Simulation summary

r2SCAN-D4/SMD//B3LYP-D4 run on Si–N bond-breaking reaction between OH⁻ and a cluster mimicking silicon nitride (Si(OH)3-NHSi(NH2)3) under aqueous conditions, extra explicit waters: 3, etchant: 1 M, mechanism: associative (remark: this method missed its lab check) finished: Gibbs free energy of association of the separated reactants into the reactant complex at 25 °C = -2.5 kJ mol⁻¹, Gibbs energy of activation Δ‡G for TS1 measured from the isolated reactants (formation of the Si-O bond, 25 °C) = 39.8 kJ mol⁻¹, free energy of intermediate 1 (adduct) at 25 °C with respect to the separated reactants = 22.7 kJ mol⁻¹, relative Gibbs energy of TS2 (hydrogen transfer, 25 °C, separated reactants as zero) = 46.1 kJ mol⁻¹, free energy of intermediate 2 (an adduct) with respect to the isolated reactants at 25 °C = 29.1 kJ mol⁻¹, ΔG(TS3, Si–N cleavage + H transfer) vs. separated reactants at 25 °C = 31.0 kJ mol⁻¹